Simulation summary

Within ωB97X-D3(BJ), the activated complex through which SnH2Cl2 and SiH4 exchange ligands in the gas phase to form SnH3Cl and SiH3Cl (reaction path with 2S+1 = 1) is found to have a Sn···Cl separation in the bond undergoing cleavage of 2.65 Å, a Sn–Cl Mayer BO (bond being broken) of 0.45, a Si···H separation in the bond undergoing cleavage of 1.66 Å, a Si–H Mayer BO (bond being broken) of 0.48, a r(Sn–H) for the bond being formed of 1.83 Å and a MBO of the forming Sn–H bond of 0.45.
Within ωB97X-D3(BJ), the homogeneous gas reaction SnCl2 + SiHCl → Sn(SiHCl2)Cl (bond insertion) is found to have a distance in the product between the formerly bonded Sn and Cl atoms of 3.21 Å, a MBO(Sn···Cl) for the cleaved bond in the product of 0.15, an interatomic distance R(Sn-Si) of the newly created bond in the product of 2.58 Å, a Mayer bond order (MBO) of the newly formed Sn–Si bond in the product of 0.89, an interatomic distance R(Si-Cl) of the newly created bond in the product of 2.10 Å and a Mayer bond order (MBO) of the newly formed Si–Cl bond in the product of 1.04.